Computed values

A Zn atom (bonded to 4 O; 3.58 Å from the defect) at an O vacancy (charge +2; the missing O was bonded to 2 In and 2 Zn; nearest metals In at 2.4 Å, Zn at 2.4 Å, In at 2.4 Å, Zn at 2.5 Å and Zn at 3.2 Å) in amorphous InGaZnO4 (cooled at 270 K/ps) was studied in HSE06 on r2SCAN geometries (remark: such values missed their lab check; a learned potential made the glass; the sign means little, as η is near 1), where its quadrupole coupling C_Q of ⁶⁷Zn equals -23.8 MHz.